Simulation summary

PW91 predicts that HgIn₂As₂Br₂ (space group C2, #5) ([001]–[010] shear strain: +2.25%) has an effective mass of electrons of 0.23 m_e.
LAK predicts that Nb5Ge3 (space group I4/mcm) has an electronic density of states near the Fermi level (within about 0.4 eV) of 0.385 states/eV per atom.
PBEsol gives Pb2CdS2Se (space group P3m1) a lowest zone-center optical phonon frequency (negative if imaginary) of 48.70 cm^-1.
r2SCAN gives Ru₂NiAl₃ (space group Cmmm, #65) (biaxially strained by +1.5% in the (001) plane) (remark: doubtful: the average over energy may be far from the value at the Fermi level itself, and can even change the other way) an electronic density of states near the Fermi level (within about 0.2 eV) of 0.253 states/eV per atom.